Calculated properties

Q: What does r2SCAN+rVV10 give for Cmce LaOS(201) on P-4m2 Ga2AsP(100) [zincblende (110)]?
A: The work of separation is 0.898 J m-2, the shortest nearest-neighbour distance across the interface is 1.89 angstrom and the interface dipole is -1.19 eV.

Task: estimate the r2SCAN+rVV10 result for F-43m CdSe(110) on Pca21 HfO2(110).
Answer: work of separation 0.830 J m-2, shortest nearest-neighbour distance across the interface 2.15 angstrom and interface dipole 1.02 eV

Q: What does r2SCAN with HSE06 band edges give for La3Ir/SiO2 (remark: a learned potential made the glass; doubtful)?
A: The p-type Schottky barrier is 6.30 eV.

Task: estimate the r2SCAN+rVV10 result for tetragonal TiAl(101) on tetragonal CuGaS2(103) (remark: this method failed a lab check: work of separation).
Answer: work of separation 2.23 J m-2